First-principles data

an O vacancy with added H near the interface of orthorhombic Hf0.5Zr0.5O2(100) on amorphous SiO2, 0.3 Å into the orthorhombic Hf0.5Zr0.5O2 from interface 2 by DFT (r2SCAN) (remark: one site in one model; the defect moves or rebonds away from this site; the passivant doesn't stay bonded at the defect; includes a wider rearrangement of the stack; its depth differs with its charge; not checked against measurements) => binding energy (positive if bound) relative to interstitial H 2.8 Å into the amorphous SiO2 (Fermi level at mid-gap of orthorhombic Hf0.5Zr0.5O2) 0.17 eV